Computed values

| formula | space group | case | method | calculated Eg^dir [eV] | lab value |
|---|---|---|---|---|---|
| 2H-SiC | P63mc | -1.5% uniaxial strain along [0001], other dimensions held | GW (G0W0 from PBE) | 4.858 | unstrained SiC (3C, F-43m): smallest direct gap 5.8 eV (X5v-X1c critical point transition, assigned with band calculation, reflectivity) |
| monoclinic GeSi2O6 | C2 | +2.4% (001) biaxial strain | HSE06 hybrid DFT | 6.853 | - |